Calculated properties

YCuZrS4 (space group Imma) by r²SCAN => volume 21.7 Å³ per atom